V_GaH_2 near the interface of amorphous Al2O3 on amorphous InGaZnO4, 2.2 Å into the amorphous InGaZnO4 from interface 1 / HISS (remark: one site in one model; shallow levels aren't counted; the passivant doesn't stay bonded at the defect; includes a wider rearrangement of the stack) / most stable defect charge state with the Fermi energy at the amorphous InGaZnO4 valence-band edge: 5 e / stable charge state at the CBM of amorphous InGaZnO4: -1 e
N_O with added F near the a-SiO2/a-InGaZnO4 interface, 1.3 Å into the amorphous InGaZnO4 from interface 1 / HSE06 (remark: one site in one model; shallow levels aren't counted; includes a wider rearrangement of the stack; its depth differs with its charge) / most stable defect charge state with the Fermi energy at the amorphous InGaZnO4 valence-band edge: 6 e / stable charge state at the CBM of amorphous InGaZnO4: -2 e